DFT results

AcZn2PAsN3 in #8; GGA-PBEsol (remark: doubtful: the cell and its end members may not have kept one structure); mixing energy relative to AcZn2PN4 and AcZn2PAs4 in the I-42m structure: 40.63 meV atom⁻¹
AcZn2PAs2N2 in #42; r²SCAN (remark: doubtful: the cell and its end members may not have kept one structure); mixing energy relative to AcZn2PN4 and AcZn2PAs4 in the I-42m structure: 180.6 meV atom⁻¹
AcZn2PAs3N in #8; GGA-PBEsol (remark: doubtful: the cell and its end members may not have kept one structure); mixing energy relative to AcZn2PN4 and AcZn2PAs4 in the I-42m structure: 54.14 meV atom⁻¹